Calculated properties

According to DD-PBE0 on HSE06 geometries, a vacancy paired with a substitutional Ga atom in Ge (at the measured lattice, charge 0, spin 1/2, about Cs symmetry, nucleus: Ge with 3 Ge at 2.48 to 2.53 Å, 3.58 Å from the atom with the most spin, mean of 2 alike) (remark: sensitive to the k-mesh) has a spin density integrated over the atom's Voronoi cell of 0.041 electrons. According to r2SCAN-D4/SMD//B3LYP-D4, the aqueous cleavage of the Si-O bond of SiF-O at a corner of the cube Si8O12, whose other corners bear H (a cluster model of SiO2) by water (helped by H3PO4) (3 further explicit waters, etchant at 1 mol/L, associative path) (remark: this method missed its lab check) has a Gibbs free energy barrier at 25 °C (largest rise from the reactants or any preceding minimum) of 63.9 kJ/mol and a log10 of the per-bond transition state theory rate in s⁻¹ at 25 °C in 1 M etchant of 1.6. At the DFT (LDA) level, wurtzite GaN with 8.33% Ca and 8.33% Hf on the cation sublattice ((0001) film, 0% biaxial strain, Ga₄₀Ca₄Hf₄N₄₈ SQS cell, homogeneous polarization switching via the h-BN-like structure) (remark: not checked against measurements) shows a ferroelectric switching energy barrier of 433.1 meV per formula unit, an energy of the switched state relative to the initial state, with the dopant sites unchanged of 12.9 meV per formula unit and a switched charge density along c divided by two (P_s) of 125.8 μC cm⁻². According to binary-encounter-Bethe (BEB) theory on G0W0 levels//ωB97X-D3(BJ), gaseous CH3Cl (name: chloromethane) (remark: this method missed its lab check) has a maximum total EI cross section of 6.65 Å². According to r2SCAN molecular dynamics, the recoil ejection of SiBr from the surface of surface obtained by adding 1.7 HBr units per nm² to clean Si(100) with p(2×2) dimer buckling (18.89 eV center-of-mass recoil of SiBr along the outward normal, with its Si atom 2.08 Å below the highest atom and 3 Si-Si bonds to the substrate, cell area 1.18 nm², T = 0 K, one trajectory) has a Δz of SiBr at 9.06 fs of 0.52 Å, a Δz of SiBr at 18.48 fs of 1.04 Å, a Δz of SiBr at 28.14 fs of 1.53 Å, a Δz of SiBr at 38.13 fs of 2.02 Å, a Δz of SiBr at 50.23 fs of 2.57 Å and a Δz of SiBr at 61.07 fs of 3.05 Å. According to r2SCAN+rVV10, a single C adatom on V(110) (remark: not checked against measurements; the slab's magnetism may be an artefact) has an E_ad, free-atom reference (negative for exothermic adsorption) of -8.492 eV. According to harmonic transition-state theory on RPBE//rev-vdW-DF2, AlH(CH₃)₂* → Al(CH₃)₂* + H* on RuAl(100), Al-terminated, 1.9 PF₃ nm⁻² precoverage (surface cell area 1.07 nm²) has a log10 of the reverse rate constant in s⁻¹ at 300 °C, per site at unit coverages of 9.8 and a log10 of the reactive uptake coefficient at 300 °C, excluding site blocking by the layer of -1.6. At the HSE06 on r2SCAN geometries level, an O atom (bonded to 1 In and 3 Zn; 3.39 Å from the defect) at an O vacancy (charge +2; the missing O was bonded to 2 In and 2 Zn; nearest metals In at 2.4 Å, In at 2.4 Å, Zn at 2.6 Å, Zn at 3.4 Å and Zn at 3.5 Å) in amorphous In-Ga-Zn oxide (In:Ga:Zn = 2:1:3) (remark: such values missed their lab check; a learned potential made the glass) shows an oxygen-17 quadrupolar coupling C_Q of 1.98 MHz. According to harmonic transition-state theory on RPBE//rev-vdW-DF2, the reaction Ti(CH3)2Cp2* → Ti(CH2)(CH3)Cp2* + H* on N/Ti-terminated TiN(100) has a log10 of the reverse rate constant in s⁻¹ at 300 °C, per site at unit coverages of 8.3 and a log10 of the reactive sticking coefficient at 300 °C of -21.5. According to r2SCAN ΔSCF, the O atom (of those within 4 Å) whose 1s level changes most at an O vacancy holding one H (charge -1; with two electrons trapped on metals) in am-In₂O₃ (remark: not checked against measurements; a learned potential made the glass; without the cell's charged background, about 0.2 eV higher per unit of positive charge; most sites may ionize in a larger cell; some sites aren't minima in HSE06; some sites include a lasting rearrangement of the glass; most sites are probably less stable than at charge +1) has a mean O 1s core-level binding-energy shift over 9 sites (relative to the O mean in the defect-free film) of -0.37 eV, an O 1s core-level shift (CLS) from the mean O 1s BE of the defect-free film, minimum across 9 sites of -1.20 eV, an O 1s core-level binding energy shift relative to the O average in the defect-free film (maximum over 9 sites) of 0.43 eV, an O 1s ⟨ΔE_b⟩ over the 5 sites with bonds to 3 In (zero at the mean O binding energy of the film without defects) of -0.57 eV and an O 1s ⟨ΔE_b⟩ over the 4 sites with bonds to 4 In (zero at the mean O binding energy of the film without defects) of -0.13 eV. At the LAK on r2SCAN geometries level, an O atom (bonded to 3 In and 1 Zn; 2.58 Å from the defect) at an O vacancy (charge +2; the missing O was bonded to 2 In, 1 Ga and 1 Zn; nearest metals Zn at 2.3 Å, In at 2.5 Å, In at 2.7 Å, Ga at 2.9 Å and In at 3.1 Å) in amorphous InGaZnO_x (In/Ga/Zn molar ratio 3/1/1) (remark: such values missed their lab check; a learned potential made the glass) shows an oxygen-17 quadrupolar coupling C_Q of 3.36 MHz. At the DD-PBE0 on HSE06 geometries level, a substitutional Sn impurity at the Si site paired with a substitutional Al impurity at the Si site in α-quartz SiO₂ (#154) (charge 0, spin 1/2, about C1 symmetry, nucleus: Al with 4 O at 1.69 to 1.82 Å, part of the defect, 1.82 Å from the atom with the most spin) (remark: HSE06, which gave the structure, may spread the hole too far) shows an e²qQ/h of ²⁷Al of 17.0 MHz and a spin density integrated over the atom's Voronoi cell of -0.011 electrons. At the TASK level, a near-interface Si vacancy at SiO₂ on Si(001) (model 3) (4.9 Å into the Si from interface 1, at a site bonded to 4 Si) (remark: one site in one model; a nearby site is lower; a lower state of another sort isn't counted; a broken-symmetry spin state; the same calculation in HSE06 missed its lab check) shows a U_eff (q = +1) of 0.35 eV, a U_eff (q = 0) of 0.58 eV and a U_eff (q = -1) of 0.02 eV. According to rev-vdW-DF2, an ordered monolayer of the amine C18H39N (R-NH2 → RNH2*, R = octadecyl) on bare β-Mo₂N-type tetragonal W₂N(001) (5.46 × 10¹⁴ molecules/cm², 1 per cell) (remark: not checked against measurements; the uncoated surface has a lower, rebuilt form) has a SAM formation energy per molecule vs the unfunctionalized surface and gas-phase precursor (negative if exothermic) of -2.66 eV and an energy change per unit area on reaction of the gas with the uncoated surface (negative if energy is released) of -14.5 eV/nm². According to r2SCAN with semicore states, an O atom (bonded to 3 Ga at 1.88 to 1.98 Å) in In-Ga-O in the amorphous phase (In:Ga at. ratio 1:5) (quenched sample no. 6, free of defects) (remark: such values missed their lab check; a learned potential made the glass) has an oxygen-17 quadrupolar coupling C_Q of 6.63 MHz. According to r2SCAN+rVV10, the band of the antisymmetric N-C stretch of CH3 bonded to N (one mode per cell) at the reacting site after the step O-H* + SiMe2(NMe2)2 → O-SiMe2(NMe2)* + HNMe2 on HfO₂(1̄11) (monoclinic, hydroxylated, terminal OH 2.3/nm², bridging OH 2.3/nm²) (cell area 1.3 nm²) (remark: not checked against measurements; the product may have lower forms) has an integrated IR absorption intensity per cell, polarised along the surface normal of 0.6 km/mol. According to DD-PBE0 on HSE06 geometries, a substitutional Mn impurity at the Ga site paired with a substitutional Ge impurity at the Ga site in GaN (charge 0, spin 5/2, about C1 symmetry, nucleus: Ga with 4 N at 1.91 to 1.96 Å, 3.18 Å from the atom with the most spin, the lower in isotropic coupling's size of 2 such) has a ⁶⁹Ga nuclear quadrupole coupling eQV_zz/h of -9.17 MHz and a spin density integrated over the atom's Voronoi cell of 0.007 electrons. At the RPA on r2SCAN's orbitals level, an extra Ag atom in amorphous SiO2 with one OH group to six Si (charge +1, mean over cells) (remark: not checked against measurements; the glass is a bond-switching model; from 1 of 3 cells) shows a correction to the r2SCAN barrier for migrating 10 Å from the lowest-energy site of -0.06 eV. According to PBE0-D3(BJ) on r2SCAN+rVV10 geometries, the reaction Ge-Ge + H2S → Ge-SH + H-Ge of one molecule with one Ge-Ge bond in GeSe in non-crystalline form (attack at Ge bearing 2 Se and 1 Ge, leaving Ge bearing 2 Se and 2 Ge at 103°, 110° and 127° to the reacting bond, one 2.6 Å bond chosen for low transition-state energy) (remark: a learned potential made the glass) has a theoretical HOMO–LUMO gap at Γ of the initial molecule-free cell of 1.92 eV, a theoretical E_g(Γ) of the cell in the reactant complex of 1.73 eV, a theoretical supercell bandgap at the Γ point in the transition state of 1.87 eV and a theoretical HOMO–LUMO gap of the product cell at Γ of 1.87 eV. According to transition-state theory on RPBE//r2SCAN+rVV10, the reaction O-Ga(NMe2)2* + H2O → O-Ga(NMe2)(OH)* + HNMe2 (co-reactant's ligand exchange; following O-H* + Ga(NMe2)3 → O-Ga(NMe2)2* + HNMe2; the grafted Ga is bonded to one O and one OH of the surface) on hydroxylated wurtzite ZnO(0001) surface with a bridging OH density of 5.6 nm⁻² (1.08 nm² surface cell) (remark: r2SCAN+rVV10 missed its lab check on barriers; a higher saddle may lie on the way; a lower path may exist; the barrier may be largely the molecule's release from another site; the polar slab has an unscreened field) has a lg(r/s⁻¹) per free surface site, gas → TS, 1 Torr, 300 °C of -1.7, a lg(r/s⁻¹) per free surface site, gas → TS, 1 Torr, 400 °C of -1.1, a log10 k (s⁻¹) for barrier crossing from the adsorbed state, 100 °C of -0.2, a log10 k (s⁻¹) for barrier crossing from the adsorbed state, 200 °C of 2.7, a log10 k (s⁻¹) for barrier crossing from the adsorbed state, 300 °C of 4.6 and a log10 k (s⁻¹) for barrier crossing from the adsorbed state, 400 °C of 5.9. At the PBEsol on r2SCAN+rVV10 geometries level, anatase TiO2 with 1 Gd for Ti and 1 Ta for Ti in 16 formula units (lowest arrangement found, stress-free, space group P1, the ideal anatase cell's axes a ≤ b) (remark: not checked against measurements) shows a mean Born effective charge Z*_aa of Ta of 7.30 e, a bb component of the Born effective charge tensor averaged over Ta sites of 6.95 e, an avg. Ta Born effective charge (BEC, cc component) of 6.95 e, a mean Born effective charge Z*_aa of O of -3.11 e, a bb component of the Born effective charge tensor averaged over O sites of -3.12 e and an avg. O Born effective charge (BEC, cc component) of -2.75 e. At the RPBE level, C diffusion along the coincidence interface of Rh(111) with Ti(0001) (matched at 16:13 surface cells, rotated by 13.9°, Ti strained by 1.6% and 1.6%) (remark: the same calculation in r2SCAN missed its lab check; an idealized interface; metastable, as the host can rebuild around the defect) shows an energy difference between substitutional C and the most stable state of C there of 1.34 eV. At the optB88-vdW//rev-vdW-DF2 level, the reaction TiCl2* + H* → TiCl* + HCl* on Si/Ti-terminated Ti5Si3(0001) (remark: the same calculation in rev-vdW-DF2 missed its lab check; the program warned about an electronic state; the path's real top is probably higher; probably too high; only an estimate, as no saddle converged) shows an E_a relative to separately adsorbed reactants of 3.69 eV. At the ωB97X-D3(BJ) level, the transition state of the gas-phase protolysis WO2ClI + HI → WO2I2 + HCl (singlet path) shows an absolute value of the imaginary frequency of 640 1/cm and a net Hirshfeld charge on the first reactant moiety of -0.17 e. At the LAK on r2SCAN geometries level, an O atom (bonded to 4 Zn at 1.97 to 2.16 Å) in In-Zn-O in the amorphous phase (In:Zn at. ratio 1:5) (quenched sample no. 4, free of defects) (remark: such values missed their lab check; a learned potential made the glass) shows an oxygen-17 quadrupolar coupling C_Q of -1.71 MHz. At the LAK on r2SCAN geometries level, an O atom (bonded to 4 In at 2.06 to 2.35 Å) (the higher in coupling of 2 such) in amorphous InGaZnO_x (In/Ga/Zn molar ratio 4/1/1) (quenched sample no. 5, free of defects) (remark: such values missed their lab check; a learned potential made the glass) shows an oxygen-17 quadrupolar coupling C_Q of -1.44 MHz. According to DFT-r2SCAN, a substitutional Sn impurity at the In site paired with a substitutional C impurity at the P site in InP (charge 0, C3v symmetry, local vibrational mode: the 2nd highest of 2, 2-fold degenerate) has a change in harmonic wavenumber when the defect's carbon-12 atom is replaced by carbon-13 of -18.7 1/cm. At the harmonic transition-state theory on r2SCAN+rVV10//rev-vdW-DF2 level, NH₃* dissociating to NH₂* + H* on Rh(111) at 2.5 Me-amd/nm² (1.57 nm² cell, Me-amd: N,N'-dimethylacetamidinate) (remark: the same calculation in rev-vdW-DF2 missed its lab check on clean surfaces' barriers; the slab's lower magnetic state isn't used) shows a log10(k_f/s⁻¹) at 200 °C of 2.1, a log10(k_f/s⁻¹) at 300 °C of 4.1, a log10(k_f/s⁻¹) at 400 °C of 5.6, a log10 of the reverse rate constant in s⁻¹ at 300 °C, per site at unit coverages of 2.4 and a log10 of the reactive uptake coefficient at 300 °C, excluding site blocking by the layer of -4.1. At the HSE06 on r2SCAN geometries level, crystalline InGaZnO₄ (R3m) at a substitutional Ti doping level of 3.1×10²¹/cm³ (Zn-site fraction 25%) (crystalline, Ga and Zn in distinct layers, ordered neutral dopants, lattice constants fixed at pristine r2SCAN values, dopant site symmetry m, SOC neglected) (remark: this method missed its lab check; another form is close in energy, and other methods may prefer it) shows a theoretical bandgap shift of the undoped host with the same number of added electrons and a uniform compensating background of -0.244 eV, an optical gap widening in a charged cell of the undoped host with as many extra electrons and a uniform positive background of 1.878 eV, an optical effective mass for the same electron doping modelled by a uniform neutralising background instead of dopants of 0.610 m_e and an unscreened plasma frequency of the undoped host with the same number of electrons in a jellium background of 2.63 eV. According to HSE06 on r2SCAN geometries, a Ga atom (bonded to 5 O; 3.22 Å from the defect) at an O vacancy holding one H (charge +1; as H on metal; the missing O was bonded to 2 Ga and 1 Zn; nearest metals Ga at 1.7 Å, Zn at 2.0 Å, Ga at 2.5 Å, Ga at 2.8 Å and Ga at 3.2 Å) in Ga-Zn-O in the amorphous phase (Ga:Zn at. ratio 5:1) (remark: such values missed their lab check; a learned potential made the glass) has a NQCC C_Q for Ga-71 of 10.4 MHz. According to r2SCAN + transition-state theory, H interstitial in amorphous Sn-Zn-O (Sn:Zn = 1:2) (154-atom cell, configuration 3) (remark: a learned potential made the glass; not checked against measurements) has an isotope ratio of diffusion coefficients D_H/D_D at T = 100 °C of 2.3, an isotope ratio of diffusion coefficients D_H/D_D at T = 200 °C of 2.0, an isotope ratio of diffusion coefficients D_H/D_D at T = 300 °C of 1.8 and an isotope ratio of diffusion coefficients D_H/D_D at T = 400 °C of 1.7. According to r2SCAN+rVV10, the reaction C(CH3)3* → H* + CH2C(CH3)2(g) (β-hydride elimination; the group's β H atom goes to the In atom that bore the alkyl) at two bonded surface atoms (In-C(CH3)3 and bare Sb) on otherwise uncovered (110) surface of InSb (1.80 nm² surface cell) has a H-In bond length of the newly formed bond in the product of 1.74 Å.